First-principles data

## Al2GaIn2P5 (Cm), -3% biaxial strain in the (001) plane, other dimensions held
DFT-PBE results
average electron effective mass: 0.34 m₀

## GeSn2N4 (Pm)
DFT-PBE results
unit cell dimension a: 8.576 Å
unit-cell parameter b: 3.342 Å
c: 8.618 Å
crystal density: 5.632 g cm⁻³
mean nearest-neighbour distance: 1.956 Å
angle β between the conventional lattice vectors a and c: 119.1 deg